We ran r2SCAN+rVV10 on RbAg2ThCl8 (P-1, triclinic) and found that its largest spin moment within a sphere is 0.13 μB.
When MnNiAs4 (P2/m) is calculated with DFT-r2SCAN, the largest spin moment within a sphere is 3.05 μB.